Computed values

4H-SiC, Sc_Si–C_i complex, 4H polytype, charge -2, spin 1/2, on the quasi-cubic site of Si, about Cs symmetry, nucleus: Si with 5 C at 1.86 to 1.94 Å, 1.86 Å from the atom with the most spin
functional: DD-PBE0 on HSE06 geometries
remark: the isotropic part lacks core polarization
Fermi-contact hyperfine coupling a for silicon-29: 30.3 MHz
²⁹Si dipolar hyperfine coupling T (A∥ = a_iso + 2T): -1.46 MHz

diamond cubic Si (Fd-3m), Au on Si's site next to In on Si's site, charge -1, spin 1/2, about Cs symmetry, nucleus: Si with 3 Si at 2.32 to 2.36 Å and 1 Au at 2.38 Å, with the most spin, mean of 2 alike
functional: hybrid DFT (HSE06)
remark: the isotropic part lacks core polarization
Fermi-contact hyperfine coupling a for silicon-29: -99.0 MHz
²⁹Si dipolar hyperfine coupling T (A∥ = a_iso + 2T): -22.7 MHz